Computed values

We ran r2SCAN on Ir3La6O in Cmc21, orthorhombic and found that its volume is 28.3 Å³/atom.